Relaxed structures from a DFT study of SiH3SiH2SiH2 adsorbed on Si-terminated NbSi2(10-12) precovered with 16.9 Nb per nm²

They can include metastable forms and reference structures, such as a clean host or a free molecule. Learned potentials proposed many of the starting structures, and made any amorphous part.

A slab (H7Nb53Si63), relaxed in rev-vdW-DF2 with the first 45 atoms held:
123
Lattice="14.3393 0 0 -4.658 10.7008 0 0 0 27.5" pbc="T T F"
Si 10.837 1.617 6
Si 6.56 2.243 6.037
Si -0.275 5.184 6
Si 9.787 5.81 6.037
Si 2.952 8.751 6
Si -1.325 9.377 6.037
Si 13.782 0.504 6.487
Si 2.67 4.071 6.487
Si 5.897 7.638 6.487
Nb 8.364 0.541 6.881
Si 4.105 1.081 6.863
Nb 11.592 4.108 6.881
Si 7.332 4.648 6.863
Nb 0.479 7.674 6.881
Si 10.559 8.215 6.863
Nb 0.284 2.986 7.313
Nb 3.511 6.553 7.313
Nb 6.738 10.12 7.313
Nb 1.702 0.082 7.744
Nb 4.929 3.648 7.744
Nb 8.156 7.215 7.744
Si 9.119 3.031 7.763
Si -1.993 6.598 7.763
Si 1.234 10.165 7.763
Si 12.238 1.901 8.138
Si 1.126 5.468 8.138
Si 4.353 9.035 8.138
Si 6.803 2.023 8.588
Si 2.526 2.649 8.626
Si 10.03 5.59 8.588
Si 5.753 6.216 8.626
Si -1.082 9.157 8.588
Si 8.981 9.783 8.626
Si 9.748 0.911 9.076
Si -1.364 4.478 9.076
Si 1.863 8.045 9.076
Nb 4.331 0.947 9.47
Si 0.071 1.487 9.451
Nb 7.558 4.514 9.47
Si 3.298 5.054 9.451
Nb 10.785 8.081 9.47
Si 6.525 8.621 9.451
Nb 10.589 3.393 9.901
Nb -0.523 6.96 9.901
Nb 2.704 10.526 9.901
Nb 12.002 0.462 10.341
Nb 0.896 4.047 10.324
Si 5.079 3.436 10.37
Si 8.306 7.007 10.371
Nb 4.124 7.599 10.376
Si -2.816 10.548 10.363
Si 8.21 2.304 10.683
Si 11.419 5.889 10.703
Si 0.309 9.436 10.688
Si 12.859 3 11.141
Si 2.771 2.424 11.178
Si 6.006 5.966 11.231
Si 1.736 6.566 11.198
Si 9.225 9.536 11.248
Si 4.965 10.134 11.216
Si 5.732 1.28 11.627
Si 8.982 4.825 11.591
Si -2.212 8.396 11.688
Si 10.337 1.945 12.021
Si -0.771 5.483 11.997
Si 2.425 9.077 12.047
Nb 0.301 1.325 12.115
Nb 3.527 4.894 12.135
Nb 6.768 8.469 12.188
Nb 3.391 0.195 12.406
Nb 6.644 3.732 12.439
Nb 9.792 7.257 12.529
Nb 8.002 0.907 12.827
Nb 11.277 4.392 12.78
Nb 0.07 7.964 12.776
Si 12.188 0.37 12.924
Si 1.004 3.839 12.915
Si 4.232 7.411 12.989
Si 3.578 2.641 13.537
Si 7.076 6.207 13.537
Si -1.193 2.916 13.72
Si 9.824 9.772 13.713
Si 1.731 6.424 13.791
Si 4.92 9.931 13.829
Nb 9.056 4.636 14.214
Nb 5.642 1.249 14.288
Nb -2.335 8.441 14.372
Nb -0.672 5.498 14.548
Nb 10.425 1.768 14.55
Nb 2.517 8.978 14.587
Si -0.145 9.761 14.581
Nb 2.01 0.745 14.723
Si 7.686 2.652 14.81
Nb 5.252 4.21 14.804
Si 11.018 6.158 14.79
Nb 2.171 4.266 15.142
Nb 8.793 7.624 15.079
Nb 5.669 7.786 15.082
Nb 13.486 1.003 15.246
Nb 7.044 9.914 15.152
Nb 3.583 6.404 15.477
Nb 11.734 3.848 15.784
Nb 8.295 0.418 15.978
Nb 0.347 7.647 16.021
Nb 0.202 3.116 16.145
Nb 7.257 5.273 16.175
Nb 3.848 2.067 16.255
Nb -1.516 9.829 16.791
Nb 1.138 10.407 16.764
Nb 9.243 3.026 16.887
Nb 6.349 2.471 16.982
Nb -2.031 6.769 16.992
Nb 9.559 5.668 17.07
H -0.234 6.767 17.699
Si 11.569 4.204 18.291
H -1.89 10.243 18.635
H 9.366 6.48 18.884
Si -2.39 8.652 18.98
Si 10.928 6.305 19.214
H 12.135 3.571 19.538
H -3.754 9.065 19.475
H -1.539 8.558 20.213
H 10.863 6.309 20.71

A slab (H7Nb53Si63), relaxed in rev-vdW-DF2 with the first 45 atoms held:
123
Lattice="14.3393 0 0 -4.658 10.7008 0 0 0 27.5" pbc="T T F"
Si 10.837 1.617 6
Si 6.56 2.243 6.037
Si -0.275 5.184 6
Si 9.787 5.81 6.037
Si 2.952 8.751 6
Si -1.325 9.377 6.037
Si 13.782 0.504 6.487
Si 2.67 4.071 6.487
Si 5.897 7.638 6.487
Nb 8.364 0.541 6.881
Si 4.105 1.081 6.863
Nb 11.592 4.108 6.881
Si 7.332 4.648 6.863
Nb 0.479 7.674 6.881
Si 10.559 8.215 6.863
Nb 0.284 2.986 7.313
Nb 3.511 6.553 7.313
Nb 6.738 10.12 7.313
Nb 1.702 0.082 7.744
Nb 4.929 3.648 7.744
Nb 8.156 7.215 7.744
Si 9.119 3.031 7.763
Si -1.993 6.598 7.763
Si 1.234 10.165 7.763
Si 12.238 1.901 8.138
Si 1.126 5.468 8.138
Si 4.353 9.035 8.138
Si 6.803 2.023 8.588
Si 2.526 2.649 8.626
Si 10.03 5.59 8.588
Si 5.753 6.216 8.626
Si -1.082 9.157 8.588
Si 8.981 9.783 8.626
Si 9.748 0.911 9.076
Si -1.364 4.478 9.076
Si 1.863 8.045 9.076
Nb 4.331 0.947 9.47
Si 0.071 1.487 9.451
Nb 7.558 4.514 9.47
Si 3.298 5.054 9.451
Nb 10.785 8.081 9.47
Si 6.525 8.621 9.451
Nb 10.589 3.393 9.901
Nb -0.523 6.96 9.901
Nb 2.704 10.526 9.901
Si 8.298 6.994 10.347
Si -2.812 10.56 10.347
Nb 12.011 0.472 10.369
Si 5.077 3.433 10.352
Nb 0.895 4.039 10.36
Nb 4.119 7.605 10.357
Si 8.206 2.31 10.699
Si 11.426 5.869 10.699
Si 0.308 9.434 10.692
Si 2.779 2.424 11.202
Si 12.847 3.015 11.195
Si 6.002 5.982 11.208
Si 1.733 6.574 11.186
Si 9.215 9.534 11.189
Si 4.973 10.148 11.194
Si 5.726 1.274 11.634
Si 8.961 4.827 11.625
Si -2.181 8.403 11.696
Si -0.794 5.503 12.033
Si 2.43 9.065 12.022
Nb 0.3 1.353 12.111
Si 10.332 1.926 12.052
Nb 3.526 4.912 12.124
Nb 6.766 8.47 12.123
Nb 3.371 0.191 12.429
Nb 6.609 3.743 12.439
Nb 9.832 7.295 12.422
Nb 8 0.834 12.795
Nb 11.242 4.401 12.812
Nb 0.094 7.975 12.798
Si 12.139 0.307 13.008
Si 0.996 3.867 12.973
Si 4.242 7.448 12.955
Si -4.043 9.839 13.393
Si 3.821 2.735 13.518
Si 7.015 6.268 13.519
Si 12.903 2.788 13.829
Si 1.782 6.423 13.759
Si 5.048 10.015 13.804
Nb 5.738 1.258 14.32
Nb 8.96 4.809 14.29
Nb -2.18 8.454 14.447
Nb 10.487 1.849 14.606
Nb -0.672 5.418 14.564
Nb 2.574 9.031 14.552
Si -0.044 9.78 14.612
Si 7.793 2.659 14.655
Si 10.996 6.261 14.66
Nb 2.322 0.841 14.815
Nb 8.689 7.923 14.837
Nb 5.494 4.37 14.886
Nb 13.666 0.619 15.138
Nb 2.39 4.332 15.088
Nb 5.611 7.868 15.076
Nb 0.409 2.889 15.573
Nb 3.595 6.484 15.555
Nb 6.865 9.96 15.674
Nb 0.534 7.596 15.935
Nb 8.367 0.486 15.957
Nb 11.549 4.066 15.956
Nb 4.023 2.142 16.301
Nb 7.246 5.705 16.288
Nb 9.129 3.304 16.778
Nb -1.916 6.747 16.824
Nb 1.262 10.321 16.803
Nb 6.499 2.53 16.92
Nb -1.291 9.75 16.9
Nb 9.643 6.25 16.955
Si 9.056 9.201 17.049
H -4.615 10.69 17.019
H 7.577 9.684 17.555
H -1.829 6.588 18.746
H -1.82 9.95 18.77
H 9.464 6.771 18.929
Si -2.025 8.271 18.957
Si 9.947 8.269 19.048
H -1.436 8.252 20.332
H 9.173 8.603 20.294

A slab (H7Nb53Si63), relaxed in rev-vdW-DF2 with the first 45 atoms held:
123
Lattice="14.3393 0 0 -4.658 10.7008 0 0 0 27.5" pbc="T T F"
Si 10.837 1.617 6
Si 6.56 2.243 6.037
Si -0.275 5.184 6
Si 9.787 5.81 6.037
Si 2.952 8.751 6
Si -1.325 9.377 6.037
Si 13.782 0.504 6.487
Si 2.67 4.071 6.487
Si 5.897 7.638 6.487
Nb 8.364 0.541 6.881
Si 4.105 1.081 6.863
Nb 11.592 4.108 6.881
Si 7.332 4.648 6.863
Nb 0.479 7.674 6.881
Si 10.559 8.215 6.863
Nb 0.284 2.986 7.313
Nb 3.511 6.553 7.313
Nb 6.738 10.12 7.313
Nb 1.702 0.082 7.744
Nb 4.929 3.648 7.744
Nb 8.156 7.215 7.744
Si 9.119 3.031 7.763
Si -1.993 6.598 7.763
Si 1.234 10.165 7.763
Si 12.238 1.901 8.138
Si 1.126 5.468 8.138
Si 4.353 9.035 8.138
Si 6.803 2.023 8.588
Si 2.526 2.649 8.626
Si 10.03 5.59 8.588
Si 5.753 6.216 8.626
Si -1.082 9.157 8.588
Si 8.981 9.783 8.626
Si 9.748 0.911 9.076
Si -1.364 4.478 9.076
Si 1.863 8.045 9.076
Nb 4.331 0.947 9.47
Si 0.071 1.487 9.451
Nb 7.558 4.514 9.47
Si 3.298 5.054 9.451
Nb 10.785 8.081 9.47
Si 6.525 8.621 9.451
Nb 10.589 3.393 9.901
Nb -0.523 6.96 9.901
Nb 2.704 10.526 9.901
Nb 12.009 0.472 10.373
Si 5.075 3.432 10.35
Nb 0.895 4.039 10.362
Si 8.299 6.996 10.35
Nb 4.12 7.605 10.356
Si -2.814 10.561 10.353
Si 8.206 2.312 10.693
Si 11.426 5.869 10.696
Si 0.309 9.433 10.694
Si 2.777 2.419 11.201
Si 12.847 3.012 11.199
Si 6.002 5.983 11.206
Si 1.734 6.577 11.187
Si 9.22 9.538 11.201
Si 4.969 10.146 11.195
Si 5.722 1.273 11.625
Si 8.96 4.829 11.628
Si -2.168 8.394 11.678
Si 10.328 1.929 12.048
Si -0.792 5.507 12.029
Si 2.431 9.07 12.027
Nb 0.296 1.348 12.122
Nb 3.522 4.906 12.117
Nb 6.763 8.472 12.131
Nb 3.372 0.185 12.439
Nb 6.608 3.74 12.428
Nb 9.836 7.296 12.426
Nb 7.994 0.854 12.791
Nb 11.242 4.407 12.812
Nb 0.104 7.978 12.807
Si 12.135 0.313 13.013
Si 1 3.867 12.973
Si 4.217 7.446 12.951
Si -4.085 9.833 13.433
Si 3.788 2.725 13.519
Si 7.014 6.264 13.516
Si 12.87 2.787 13.841
Si 1.802 6.416 13.77
Si 5.004 9.991 13.778
Nb 5.715 1.248 14.296
Nb 8.952 4.796 14.297
Nb -2.19 8.416 14.399
Nb 10.44 1.845 14.599
Nb -0.663 5.399 14.552
Nb 2.566 9.031 14.563
Si 7.743 2.671 14.675
Si 10.981 6.243 14.668
Si -0.093 9.782 14.666
Nb 2.307 0.783 14.816
Nb 5.461 4.375 14.857
Nb 8.698 7.896 14.862
Nb 2.409 4.327 15.1
Nb 5.588 7.842 15.061
Nb 13.637 0.64 15.162
Nb 0.42 2.879 15.528
Nb 3.591 6.475 15.63
Nb 6.832 9.954 15.594
Nb 0.561 7.594 15.931
Nb 8.363 0.504 15.963
Nb 11.551 4.077 15.973
Nb 4.021 2.099 16.283
Nb 7.213 5.667 16.281
Nb 9.13 3.316 16.773
Nb -1.942 6.77 16.773
Nb 1.272 10.464 16.763
Nb -1.388 9.451 16.949
Nb 6.468 2.596 16.962
Nb 9.617 6.265 16.978
Si 8.913 9.199 17.083
H 9.595 10.668 17.103
H 7.403 9.684 17.498
H 0.368 8.819 17.572
H -2.175 9.645 18.843
H 9.027 6.752 18.892
Si -2.445 8.084 19.071
Si 9.556 8.226 19.139
H 8.726 8.52 20.354
H -1.91 7.954 20.471
